DFT results

Formula  System  Functional  Remark  Energy relative to AbBcA BcAaB stacking [meV per unit cell]  Vertical separation between the closest atomic planes of neighboring layers [angstrom]
a bilayer of α-In2Se3-type In2S3 (fourfold side up) on α-In2Se3-type In2S3 (fourfold side down) with its upper layer shifted 7/12 of the cell's long diagonal from AbBcA AbCcA stacking  sites lettered from the bottom, anions in capitals, AbBcA BcAaB is at 1/3  r²SCAN+rVV10  not checked against measurements  9.70  3.082
bilayer of α-In2Se3-type Ga2Se3 (fourfold side up) on α-In2Se3-type Ga2Se3 (fourfold side down) in AbBcA CaBbC stacking  sites labeled bottom to top, uppercase for anions and lowercase for cations  rev-vdW-DF2  not checked against measurements; sensitive to the choice of valence shells  16.67  3.168
a bilayer of α-In2Se3 (fourfold side up) on α-In2Se3 (fourfold side down) with its upper layer shifted 5/6 of the cell's long diagonal from AbBcA AbCcA stacking  sites lettered from the bottom, anions in capitals, AbBcA BcAaB is at 1/3  r²SCAN+rVV10  not checked against measurements  61.00  3.423